Calculated properties

| formula | system | method | remark | result |
|---|---|---|---|---|
| gas-phase oxidative-addition reaction [Ir(acac)(CO)] + HI → [IrH(acac)I(CO)] | acac: acetylacetonate | ωB97X-D3(BJ) | - | r(I···H) in the product (cleaved bond) 3.02 Å; I–H Mayer bond order in the product (broken bond) 0.04; length of the newly formed Ir–I bond in the product 2.58 Å; Ir-I Mayer BO (bond formed, product) 0.90; length of the newly formed Ir–H bond in the product 1.53 Å; Ir-H Mayer BO (bond formed, product) 0.96 |
| HCl on Ir(111) with one fcc-hollow O per four surface Ir atoms in a (2×2) arrangement | coverage 0.98 per nm², reacted: split into Cl (on Ir) and H (on Ir), 1 Cl-H bond opened | RPBE | not checked against measurements; other products may be lower | adsorption energy with surface reaction, referenced to the gas-phase molecule (exothermic negative) -0.58 eV |
| gaseous SiH2(PMe3) | name: dihydrido(trimethylphosphine)silicon | B2GP-PLYP-D3(BJ)//ωB97X-D3(BJ) | not checked against measurements; the ion is at best metastable | vertical detachment energy of the anion (weakly bound fragments) 1.24 eV |
| isolated neutral Rb–Bi diatomic system | different orbitals for different spins, lowest state found | scalar-relativistic r2SCAN | - | ⟨S²⟩ value at R = 1.4 Å 0.00; ⟨S²⟩ value at R = 1.5 Å 0.00; ⟨S²⟩ value at R = 1.6 Å 0.00; ⟨S²⟩ value at R = 1.8 Å 0.00; ⟨S²⟩ value at R = 2 Å 0.00; ⟨S²⟩ value at R = 2.2 Å 0.00 |